formula & symmetry & lab value & theory & result \\
\hline
Ca$_{2}$Pd$_{4}$Ga$_{3}$Ge & P$\bar{4}$m2 & - & r2SCAN & states at the Fermi level 0.53 per eV per atom \\
kieserite (MgSO$_{4}$·H$_{2}$O) & - & refractive index 1.523 (monoclinic, single value listed), size of the birefringence 0.064 (kieserite, at 589 nm, gamma minus alpha) & r2SCAN shifted to the HSE06 gap & refractive index at long wavelengths 1.56; electronic permittivity 2.42; refractive index at 589 nm 1.56; birefringence at long wavelengths 0.052; birefringence at 589 nm 0.053; Abbe number 92 \\
ψ-Au$_{3}$In$_{2}$ & - & - & r2SCAN & energy of formation -0.22 eV per atom \\
MgZn$_{4}$Ga$_{4}$ & I4/mmm & - & r2SCAN & wavelength (dip in reflectance) 650 nm; reflectance (dip in reflectance) 82 % \\
FeUSe$_{3}$ & Cmcm & - & r2SCAN & shear modulus 37.8 GPa; Young's modulus 97.2 GPa; Poisson ratio 0.29; density 8.02 g/cm³; hydrostatic bulk modulus 72.4 GPa; universal anisotropy index 0.43 \\
YNiCu & Pmma & - & r2SCAN & elastic constant (C11) 149 GPa; elastic constant (C12) 69.5 GPa; elastic constant (C13) 106 GPa; elastic constant (C22) 106 GPa; elastic constant (C23) 73.3 GPa; elastic constant (C33) 147 GPa \\
RbCu$_{2}$TaS$_{4}$ & Ama2 & - & r2SCAN & quadrupole coupling size (Ta) 808 MHz; highest NQR line (Ta) 173 MHz \\
La$_{2}$AgCuO$_{2}$Te$_{2}$ & P$\bar{4}$m2 & - & r2SCAN & electron mass (in the ab plane) 1.7 m_e; electron mass (along c) 0.87 m_e \\
BaYPuO$_{6}$ & P$\bar{3}$1c & - & r2SCAN shifted to the HSE06 gap & refractive index at 589 nm (across c) 2.17; refractive index at 589 nm (along c) 2.02 \\
Pa2ClF8 & C2/m & - & HSE06 & sizes of the largest moments within atomic spheres (Pa) 0.38 μB \\
AcPtGeO$_{6}$ & P312 & - & r2SCAN & site moments (Pt) 0.31 μB \\
EuZn$_{2}$As$_{2}$ & P$\bar{3}$m1 & - & r2SCAN & mean Bader charge (Eu) 1.37 e; mean Bader charge (Zn) 0.54 e; mean Bader charge (As) -1.23 e \\